Relaxed structures from a DFT study of O on As's site at the coherent twin boundary on (111) in GaAs (F-43m); a rotation twin

They can include metastable forms, forms that only their symmetry keeps from distorting, and reference structures, such as a clean host or a free molecule. Many lattices were held, and may come from another functional. Learned potentials proposed many of the starting structures, and made any amorphous part.

A periodic cell with the fault and a point defect at one site (119 As, 120 Ga and 1 O atoms, charge +1), relaxed in r2SCAN:
240
Lattice="12.0318 -6.9465 0 0 13.8931 0 0 0 32.7749" pbc="T T T"
As 6.016 -3.474 2.439
As 10.026 -3.474 2.438
As 0.001 -0.001 2.438
As 4.012 0 2.439
As 8.022 -0.001 2.44
As 2.007 3.473 2.438
As 6.018 3.473 2.439
As 10.027 3.471 2.439
As 0.001 6.945 2.439
As 4.012 6.946 2.44
As 8.021 6.947 2.438
As 2.006 10.418 2.439
Ga 2.007 -1.159 3.248
Ga 0.001 2.316 3.248
Ga 10.027 5.788 3.248
Ga 8.021 -4.631 3.252
Ga 6.017 -1.158 3.253
Ga 10.028 -1.159 3.253
Ga 4.013 2.316 3.253
Ga 8.023 2.315 3.253
Ga 2.007 5.788 3.253
Ga 6.017 5.789 3.253
Ga 0.001 9.26 3.253
Ga 4.012 9.261 3.253
As 8.018 -4.629 5.712
As 2.008 -1.159 5.707
As 6.017 -1.157 5.713
As 10.026 -1.158 5.713
As 0.001 2.317 5.707
As 4.015 2.317 5.712
As 8.022 2.314 5.713
As 2.007 5.789 5.713
As 6.016 5.79 5.713
As 10.025 5.787 5.707
As 0.001 9.258 5.712
As 4.011 9.26 5.713
Ga 10.026 -5.788 6.517
Ga 4.013 -2.316 6.527
Ga 8.021 -2.314 6.535
Ga 2.008 1.159 6.517
Ga 6.018 1.158 6.535
Ga 10.027 1.156 6.535
Ga 0.001 4.632 6.527
Ga 4.012 4.632 6.535
Ga 8.021 4.63 6.527
Ga 2.007 8.103 6.535
Ga 6.015 8.104 6.535
Ga 0.001 11.576 6.517
As 10.02 -5.785 8.993
As 4.02 -2.321 9.005
As 8.017 -2.313 9.011
As 2.013 1.162 8.993
As 6.022 1.16 9.011
As 10.027 1.152 9.011
As 0.001 4.641 9.005
As 4.016 4.634 9.01
As 8.013 4.626 9.006
As 2.006 8.098 9.011
As 6.012 8.106 9.011
As 0 11.568 8.993
Ga 8.014 -4.628 9.821
Ga 2.007 -1.159 9.778
Ga 6.015 -1.151 9.836
Ga 10.021 -1.163 9.836
Ga 0 2.317 9.778
Ga 4.018 2.319 9.821
Ga 8.028 2.312 9.836
Ga 2.011 5.783 9.836
Ga 6.018 5.795 9.836
Ga 10.025 5.787 9.778
Ga 0 9.254 9.821
Ga 4.004 9.259 9.836
As 8.015 -4.627 12.278
As 2.048 -1.182 12.263
As 6.013 -1.154 12.296
As 10.026 -1.165 12.296
As 4.021 2.32 12.278
As 8.03 2.316 12.296
As 0.002 2.363 12.263
As 2.009 5.782 12.296
As 6.022 5.793 12.296
As 9.987 5.764 12.264
As 0.002 9.251 12.278
As 4.006 9.263 12.296
Ga 0.002 0 12.671
Ga 6.011 -3.471 13.109
Ga 10.004 -3.478 13.12
Ga 4.02 0.022 13.12
Ga 8.023 -0.001 13.119
Ga 2.031 3.469 13.12
Ga 6.024 3.476 13.11
Ga 10.043 3.454 13.12
Ga 0.001 6.939 13.11
Ga 4.012 6.946 13.119
Ga 8.014 6.968 13.121
Ga 1.992 10.4 13.12
As 10.102 -3.583 15.568
As 6.034 -3.483 15.56
As 3.883 -0.01 15.568
As 8.023 -0.001 15.572
As 1.935 3.363 15.568
As 6.003 3.464 15.561
As 10.087 3.591 15.569
As 4.013 6.945 15.572
As 8.154 6.936 15.569
As 0.002 6.963 15.561
As 1.951 10.536 15.568
O 0.003 0 16.022
Ga 10.309 -5.952 16.4
Ga 8.068 -2.364 16.381
Ga 4.021 -2.321 16.376
Ga 1.727 0.995 16.4
Ga 5.954 1.141 16.382
Ga 10.047 1.22 16.381
Ga 0.002 4.639 16.376
Ga 3.968 4.583 16.382
Ga 8.015 4.625 16.376
Ga 6.081 8.087 16.381
Ga 1.989 8.166 16.381
Ga 0.002 11.901 16.4
As 10.068 -5.812 18.838
As 4.011 -2.315 18.831
As 8.035 -2.32 18.828
As 1.97 1.134 18.839
As 6.011 1.149 18.829
As 10.027 1.167 18.828
As 0.003 4.626 18.831
As 4.003 4.627 18.829
As 8.027 4.632 18.831
As 2.011 8.114 18.828
As 6.027 8.096 18.828
As 0.003 11.621 18.839
Ga 8.036 -4.639 19.626
Ga 6.019 -1.167 19.65
Ga 10.036 -1.156 19.649
Ga 4.001 2.307 19.627
Ga 8.018 2.318 19.649
Ga 2.001 5.791 19.649
Ga 6.019 5.78 19.649
Ga 0.003 9.275 19.627
Ga 4.02 9.265 19.649
Ga 2.013 -1.162 19.691
Ga 0.003 2.319 19.69
Ga 10.025 5.785 19.69
As 8.036 -4.639 22.085
As 2.012 -1.161 22.128
As 6.022 -1.162 22.1
As 10.03 -1.154 22.099
As 0.003 2.319 22.128
As 4.001 2.307 22.085
As 8.02 2.313 22.099
As 2.007 5.792 22.099
As 6.015 5.784 22.099
As 10.026 5.786 22.128
As 0.003 9.275 22.086
As 4.018 9.259 22.1
Ga 6.027 -3.48 22.918
Ga 10.025 -3.469 22.932
Ga 0.002 -0.001 22.942
Ga 4.02 -0.001 22.933
Ga 8.024 -0.001 22.927
Ga 2.011 3.477 22.933
Ga 6.01 3.467 22.918
Ga 10.026 3.466 22.933
Ga 4.013 6.945 22.927
Ga 8.017 6.946 22.933
Ga 0.003 6.955 22.918
Ga 2.011 10.413 22.933
As 6.021 -3.476 25.387
As 10.026 -3.472 25.397
As 0.002 -0.001 25.404
As 4.016 0 25.397
As 8.024 -0.001 25.392
As 2.01 3.474 25.397
As 6.015 3.47 25.387
As 10.028 3.469 25.397
As 0.003 6.949 25.387
As 4.013 6.945 25.392
As 8.021 6.947 25.397
As 2.008 10.416 25.397
Ga 8.023 -4.631 26.218
Ga 2.01 -1.16 26.216
Ga 6.021 -1.161 26.213
Ga 10.03 -1.155 26.213
Ga 0.003 2.318 26.216
Ga 4.014 2.315 26.218
Ga 8.021 2.314 26.213
Ga 2.007 5.791 26.213
Ga 6.017 5.785 26.213
Ga 10.027 5.787 26.216
Ga 0.003 9.26 26.218
Ga 4.016 9.26 26.213
As 8.023 -4.632 28.669
As 2.008 -1.16 28.669
As 6.018 -1.16 28.666
As 10.029 -1.158 28.666
As 0.002 2.316 28.668
As 4.013 2.314 28.67
As 8.022 2.314 28.666
As 2.006 5.789 28.666
As 6.017 5.786 28.666
As 10.027 5.787 28.668
As 0.002 9.26 28.67
As 4.014 9.261 28.666
Ga 10.029 -5.79 29.484
Ga 4.014 -2.317 29.485
Ga 8.024 -2.316 29.484
Ga 2.007 1.157 29.484
Ga 6.018 1.156 29.484
Ga 10.028 1.157 29.484
Ga 0.002 4.631 29.484
Ga 4.012 4.631 29.484
Ga 8.022 4.629 29.485
Ga 2.008 8.103 29.484
Ga 6.018 8.102 29.484
Ga 0.002 11.577 29.484
As 10.028 -5.79 31.94
As 4.012 -2.317 31.941
As 8.023 -2.316 31.94
As 2.007 1.157 31.94
As 6.018 1.156 31.94
As 10.027 1.156 31.941
As 0.002 4.63 31.94
As 4.012 4.63 31.94
As 8.023 4.63 31.941
As 2.007 8.103 31.94
As 6.017 8.103 31.94
As 0.002 11.576 31.94
Ga 6.018 -3.474 32.755
Ga 10.028 -3.474 32.755
Ga 0.002 -0.001 32.755
Ga 4.013 -0.001 32.755
Ga 8.023 -0.001 32.757
Ga 2.008 3.473 32.755
Ga 6.018 3.472 32.755
Ga 10.028 3.472 32.755
Ga 0.002 6.945 32.755
Ga 4.013 6.946 32.756
Ga 8.023 6.946 32.755
Ga 2.007 10.418 32.755
